Computed values

We ran r2SCAN+rVV10 on W_Cd in greenockite (cadmium(II) sulfide) (remark: this charge state isn't settled) and found that its W–S nearest-neighbour bond length for charge +1 is 2.35 Å and its W off-site displacement, q = +1 is 0.10 Å.

When W on Zr's site in free-standing monolayer 1T-ZrS2 is calculated with HSE06 (remark: r2SCAN+rVV10 and HSE06 give different structures; such sites, shapes and spins missed their lab check), the d(W–S) to the nearest neighbour at q = +1 is 2.26 Å and the W Bader charge, charge state +1 is 1.91 e.